Calculated properties

compound  system  theory  remark  ²H quadrupole coupling constant C_Q [MHz]  ηQ
low-density amorphous InGaZnO4 (5.24 g/cm³)  H atom (neighbours Ga at 1.58 Å (which has 3 O); nearest O at 2.70 and 2.77 Å; H at 2.23 Å) at an O vacancy holding two H (charge 0; as two H on metals; the missing O was bonded to 2 In and 1 Ga; nearest metals Ga at 1.8 Å, In at 2.3 Å, In at 2.4 Å, Ga at 3.2 Å and Ga at 3.4 Å)  r2SCAN  such values missed their lab check, which had only other elements; a learned potential made the glass  0.077  0.05